Simulation summary

Crystal, Symmetry, System, Theory, Remark, Result
Ga4N3As, Cm, -, DFT (LDA), -, density of states within about 0.2 eV of the Fermi energy 0.076 states/eV per atom
LaYbTi2O6, P4/mmm, -, DFT (PBE), -, density of states within about 0.2 eV of the Fermi energy 0.261 states/eV per atom
TaW2N3, No. 187, -, DFT (r2SCAN), -, density of states within about 0.2 eV of the Fermi energy 0.443 states/eV per atom
HfTiCN, No. 123, uniaxial [001] strain of -0.8%, DFT (LDA), -, density of states within about 0.2 eV of the Fermi energy 0.300 states/eV per atom; avg. Fermi velocity vF 6.499 10⁵ m/s
WMo, Ama2, +1.2% uniaxial strain along [010], DFT (r2SCAN), doubtful, density of states within about 0.2 eV of the Fermi energy 0.383 states/eV per atom
ZrTi4N5, C2/m, -1% uniaxial strain along [010], DFT (LDA), -, density of states within about 0.2 eV of the Fermi energy 0.396 states/eV per atom
TaS2, -, sheet, DFT (PBE), -, density of states within about 0.2 eV of the Fermi energy 0.758 states/eV per atom; average in-plane Young's modulus of the sheet 103.0 N/m
MnGe3SSe3, No. 6, -, DFT (PBEsol), doubtful, density of states within about 0.2 eV of the Fermi energy 0.016 states/eV per atom
Pt, Im-3m, -, DFT (LDA), -, density of states within about 0.2 eV of the Fermi energy 0.915 states/eV per atom; avg. Fermi velocity vF 7.096 10⁵ m/s; energy relative to the face-centred cubic (fcc) structure 94.51 meV/atom
BiCuS2, No. 160, -, DFT (PBEsol), -, density of states within about 0.2 eV of the Fermi energy 0.489 states/eV per atom; avg. Fermi velocity vF 4.514 10⁵ m/s
HfGe2, No. 63, "+1% (001) biaxial strain, out-of-plane dimension fixed", DFT (PBEsol), -, "density of states within about 0.2 eV of the Fermi energy 0.270 states/eV per atom; E(ε) − E(0) 2.750 meV/atom; average in-plane normal stress (+ tensile, − compressive) 2.650 GPa"
Al2CuPtNi2, No. 115, at p = 5 GPa, DFT (r2SCAN), -, density of states within about 0.2 eV of the Fermi energy 0.573 states/eV per atom
NiCo2Ru3, No. 164, at the lattice parameters of Fe3Co2Ni, optB86b-vdW, -, density of states within about 0.2 eV of the Fermi energy 1.351 states/eV per atom; DOS spin polarization near EF -29.50 %; maximum site-projected spin moment 0.998 Bohr magnetons
WP, No. 187, under biaxial strain of -1.5% in the (0001) plane, DFT (PBE), -, "density of states within about 0.2 eV of the Fermi energy 0.354 states/eV per atom; avg. Fermi velocity vF 7.260 10⁵ m/s; E(ε) − E(0) 8.259 meV/atom; average in-plane normal stress (+ tensile, − compressive) -6.294 GPa"
YSb, Fm-3m, on the lattice of YAs, DFT (PBEsol), -, density of states within about 0.2 eV of the Fermi energy 0.160 states/eV per atom; avg. Fermi velocity vF 8.219 10⁵ m/s; Hill-averaged shear modulus GH 49.78 GPa; aggregate Young's modulus Y (VRH) 132.3 GPa; elastic stiffness c11 330.0 GPa; elastic stiffness c12 28.67 GPa
NiCo3Fe4, No. 139, under biaxial strain of +2.4% in the (100) plane, DFT (PBE), -, "density of states within about 0.2 eV of the Fermi energy 1.046 states/eV per atom; DOS spin polarization near EF -69.97 %; maximum site-projected spin moment 2.829 Bohr magnetons; E(ε) − E(0) 13.05 meV/atom; average in-plane normal stress (+ tensile, − compressive) 7.221 GPa"
SnGe, Fm-3m, -, DFT (PBEsol), -, density of states within about 0.2 eV of the Fermi energy 0.529 states/eV per atom
PbIn2P2, No. 63, +1.6% axial strain along [100] at fixed cross-section, DFT (PBE), "doubtful: the k-mesh, or the interpolation on it, may be too coarse", density of states within about 0.2 eV of the Fermi energy 0.310 states/eV per atom
InBPAs, No. 156, under biaxial strain of -0.8% in the (10-10) plane, DFT (LDA), -, "density of states within about 0.2 eV of the Fermi energy 0.081 states/eV per atom; E(ε) − E(0) 1.632 meV/atom; average in-plane normal stress (+ tensile, − compressive) -1.666 GPa"
ZnCu2Ni, No. 123, at p = 4 GPa, DFT (PBE), -, density of states within about 0.2 eV of the Fermi energy 0.281 states/eV per atom; avg. Fermi velocity vF 6.366 10⁵ m/s
Sr2MnFeO6, P4/mmm, +1.6% biaxial strain in the (100) plane, PW91, -, "density of states within about 0.2 eV of the Fermi energy 0.217 states/eV per atom; DOS spin polarization near EF 40.49 %; maximum site-projected spin moment 3.100 Bohr magnetons; E(ε) − E(0) 5.792 meV/atom; average in-plane normal stress (+ tensile, − compressive) 4.885 GPa"
PbHf2C MAX phase, -, at the lattice parameters of Hf2InC, optB88-vdW, -, density of states within about 0.2 eV of the Fermi energy 0.403 states/eV per atom
PbSi4C3Ge2, No. 160, at p = 8 GPa, PBE+SOC, -, density of states within about 0.2 eV of the Fermi energy 0.122 states/eV per atom
NiAs-type PtSn, P63/mmc, -, DFT (r2SCAN), -, density of states within about 0.2 eV of the Fermi energy 0.349 states/eV per atom; avg. Fermi velocity vF 10.15 10⁵ m/s